Formula	Symmetry	Method	V/N [Å³ per atom]
europium gold silicide EuAu3Si	#129	PBE+U	21.7